DFT results

- lead cadmium sulfide Pb₃CdS₄ (Pmmm, orthorhombic), -1% biaxial strain in the (001) plane: revPBE energy relative to the unstrained cell 1.695 meV/atom, mean in-plane stress, positive in tension -0.977 GPa
- ZrSi2C2Sn (Imm2), on the lattice of GeSi2C2Sn: optB88-vdW density of states within about 0.2 eV of the Fermi level 0.594 states/eV per atom
- intermetallic Ag₅CuSn₂ (P2₁/m, monoclinic), -1.2% uniaxial strain along [001]: PET-OMat-S (machine-learned potential) energy relative to the unstrained cell 0.236 meV/atom, uniaxial stress, positive in tension -0.371 GPa
- intermetallic W₅Co₂MnNi₂ (P4/mmm, tetragonal): MACE-MPA-0 (machine-learned potential) elastic constant C11 224.5 GPa, elastic constant C12 328.4 GPa, elastic constant C13 201.7 GPa, elastic constant C33 397.1 GPa, elastic constant C44 84.83 GPa